Calculated properties

wurtzite GaN, Cd_{Ga}, charge 0, spin 1/2, about Cs symmetry, nucleus: Ga with 4 N at 1.94 to 1.95 Å, 1.95 Å from the atom with the most spin by PBEsol on HSE06 geometries (remark: the isotropic part lacks core polarization) → isotropic hf interaction constant a of ⁶⁹Ga -42.4 MHz, ⁶⁹Ga anisotropic hyperfine parameter b (A∥ = a + 2b) 1.68 MHz
beta-Ga2O3 (C2/m, monoclinic), Li_{Ga}-F_{O} associate, charge 0, spin 1/2, on the Ga site with 4 O at a mean 1.84 Å and the O site with 3 Ga at a mean 1.91 Å, about C1 symmetry, nucleus: Ga with 4 O at 1.82 to 1.89 Å, 1.89 Å from the atom with the most spin by DD-PBE0 on HSE06 geometries (remark: the isotropic part lacks core polarization) → isotropic hf interaction constant a of ⁶⁹Ga -80.9 MHz, ⁶⁹Ga anisotropic hyperfine parameter b (A∥ = a + 2b) 1.37 MHz